Compound  Symmetry  System  Method  Remark  Highest Γ-point phonon frequency [cm⁻¹]
Sr5CaAg4Zn2  C2/m  at 8 GPa  DFT (PBEsol)  without LO-TO splitting  207
Ir4Cu3  R3  -  SevenNet-0 (machine-learned potential)  without LO-TO splitting  202
GaAlNP  Cc  -  DFT (PBEsol)  without LO-TO splitting  660
Be2SnGeAs4  I-4  (001) in-plane biaxial strain of +2%, no out-of-plane cell relaxation  hybrid DFT (HSE06)  without LO-TO splitting  518
HfSnO4  Cmmm  at 3 GPa  PET-MAD-S 1.6 (machine-learned potential)  without LO-TO splitting  795
Cd4S3Se  I4/mmm  -2% uniaxial strain along [100]  DFT (PBEsol)  without LO-TO splitting  242
L12 Au3Li  -  -  MACE-MPA-0 (machine-learned potential)  without LO-TO splitting  255
Ba2SrRuS6  I4/m  -  DFT (r2SCAN)  without LO-TO splitting  373
Ir2Au5  C2/m  -  DFT (r2SCAN)  without LO-TO splitting  161
monoclinic copper germanium sulphide  -  -0.75% biaxial strain parallel to (001)  DFT (r2SCAN)  without LO-TO splitting  404
Zr4CN3  I4/mmm  -  PET-OMat-S (machine-learned potential)  without LO-TO splitting  549
KF2  I4/mmm  -  DFT (r2SCAN)  without LO-TO splitting  433
γ-titanium monoaluminide  P4/mmm  -  DFT (r2SCAN)  without LO-TO splitting  314
NaAgF6  R-3  +2% strain along [1-100], no Poisson relaxation  DFT (PBEsol)  without LO-TO splitting  622
AuInO2  R-3m  -  WC  without LO-TO splitting  617
LiLuNiSn  F-43m  +2% biaxial strain in the (001) plane  SevenNet-l3i5 (machine-learned potential)  without LO-TO splitting  356